First-principles data

Q: What does DFT-r2SCAN give for Al2CrNiRh2Ti2 [P-4m2, no. 115]?
A: The G-modulus is 80.4 GPa, the Young modulus is 209 GPa, the negative ratio of transverse to axial strain is 0.30, the theoretical density is 7.09 g/cm3, the inverse volume compressibility is 173 GPa and the A^U is 1.2.

Task: estimate the DFT-r2SCAN result for the Mg-Zr-Pt-Zn compound MgZrPt2Zn2 [P-3m1, no. 164].
Answer: theoretical bandgap energy 0.00 eV